Calculated properties

BaCu2Te2 [I4/mmm] was studied in PET-OMat-S+D3(BJ) (machine-learned potential), where its minimum optical phonon frequency ω_min at the Γ point (imaginary modes negative) equals 19.26 1/cm.
KNaZn2P2 [P-3m1] was studied in PBE0-1/3, where its computed energy gap equals 3.05 eV.
Ge7Si [Cm] (+6.75% shear deformation between [100] and [010]) was studied in r2SCAN (remark: doubtful: the gap is so narrow that the bands may be crossed or inverted), where its computed energy gap equals 0.06 eV.
FrCsAt2 [P4/mmm] (under biaxial strain of -1.6% in the (001) plane) was studied in SCAN0, where its computed lowest direct bandgap equals 4.637 eV.
NaLiBe2Sb2 [P-3m1] (uniaxially strained by +2.4% along [11-20]) was studied in GW (G0W0 from HSE06), where its computed lowest direct bandgap equals 2.117 eV.
Within MACE-MPA-0 (machine-learned potential), ZrGaAl2 [I4/mmm] (remark: without LO-TO splitting) is found to have a top zone-centre optical mode of 280 1/cm.
Within r2SCAN, Zr2B [R3m] is found to have an enthalpy of formation of -0.49 eV atom⁻¹.
Al6PSb5 [Pmm2] was studied in PET-OMat-S (machine-learned potential), where its minimum optical phonon frequency ω_min at the Γ point (imaginary modes negative) equals 48.72 1/cm, its isotropic average of the lattice thermal conductivity tensor at 300 K equals 19.33 W/m-K and its direction-averaged lattice contribution to the thermal conductivity at 300 K with every element isotopically pure equals 19.61 W/m-K.